Calculated properties

At the r²SCAN+SOC level, Li₇Sb [P6̄m2, No. 187] shows a density of states within about 0.2 eV of the Fermi energy of 0.265 states/eV per atom.

At the HSE level, Sn6Si5Ge [Cm] shows an E_form of 0.1 eV per atom.

According to GGA-PBEsol, RaInO₆I [P312, No. 149] (in the RaAlO₆I lattice) has a low-frequency dielectric constant of 11.

According to GGA-PBEsol, SnGe₂N₄ [Imma, No. 74] has an average electron effective mass of 0.16 m_e.